We ran r2SCAN meta-GGA on Zn substituting for Au in AuCu4Sn3 in Pmm2 (1 in 4) and found that its electronic density of states near the Fermi level (within about 0.4 eV) is 0.368 states/eV per atom.

We ran AM05 on the (0 1 0) facet of MnFe4 in Fmmm, no. 69 (3.9 Å thick film) (remark: doubtful) and found that its calculated electronic band gap is 0.00 eV.

When B4TeSe3S4 in P1, no. 1 is calculated with r2SCAN meta-GGA, the ε∞ (isotropic average) is 4.355 and the long-wavelength refractive index n∞ averaged over polarisation directions is 2.087.

When TiV2N in P4/nmm, no. 129 is calculated with PET-MAD-S 1.6 (machine-learned potential), the second-order elastic constant C44 is 53.06 GPa, the polycrystalline Poisson's ratio ν (Hill average) is 0.311, the polycrystalline P-wave velocity is 7.108 km s⁻¹, the polycrystalline transverse sound velocity is 3.725 km s⁻¹ and the Debye temperature ΘD from the average sound velocity is 548.5 K.